## InAlPAs (No. 25)
DFT-PBEsol results
atomic volume: 24.1 Å³/atom

## Ca2SnTe3 (No. 71), (1 0 0) surface, 8.9 Å thick film
DFT (LDA) results
ionization energy: 4.25 eV

## Ba2CaAu (R3m), neutral Ba interstitial, 28-atom cell, from the pure elements
DFT (r2SCAN) results
remark: doubtful: the cell, or its vacuum, may be too small for this result
formation energy: 0.10 eV

## RbCdInI6 (No. 149)
DFT-PBEsol results
electron effective mass: 0.52 m_0

## Ta2WMoN4 (P3m1), neutral Ta vacancy (site 2 of 2), 32-atom cell
DFT (r2SCAN) results
average outward breathing displacement of the defect's nearest neighbours: 0.015 Å
largest displacement magnitude among host-lattice atoms: 0.110 Å

## RhPt2Zn3 (P4/mmm), (110) surface, 10.7 Å film
DFT (r2SCAN) results
surface energy γ: 1.62 J/m^2

## NbW2Mo4 (No. 69), (1 0 0) surface, 6.3 Å thick film
PET-OMat-S (machine-learned potential) results
surface energy γ: 3.25 J/m^2

## SrCo2Zn3 (No. 191)
DFT-PBEsol results
largest atomic spin magnetic moment: 0.875 Bohr magnetons

## Mg2SeS5 (No. 15)
DFT-PBEsol results
calculated band gap: 0.00 eV

## Hf3V2S10 (C2/m), sheet, 2 layers
DFT (LDA) results
net spin moment: 0.13 μB per atom

## HgO (C2/c), Cu substituting for Hg, 1 in 18
DFT (LDA) results
remark: doubtful
total magnetic moment per cell: 0.000 Bohr magnetons
largest atomic spin magnetic moment: 0.000 Bohr magnetons

## PuIn (P4/mmm)
DFT-PBEsol results
net spin moment: 2.83 μB per atom

## SrMgNiGa (No. 160), neutral nickel-on-magnesium antisite defect, 32-atom host supercell
DFT (r2SCAN) results
mean density of states in a window of roughly ±0.4 eV centred on EF: 0.610 states/eV per atom

## Rb2KAs (No. 194)
DFT-PBEsol results
mean density of states in a window of roughly ±0.4 eV centred on EF: 0.775 states/eV per atom

## Fe4Pt4Ni (No. 139), (1 0 0) surface, 4.0 Å thick film
PBEsol+SOC results
net spin moment: 1.55 μB per atom

## InAl3P2Sb2 (No. 156), (11-20) surface, 4.2 Å thick film
DFT (LDA) results
ionization energy: 5.64 eV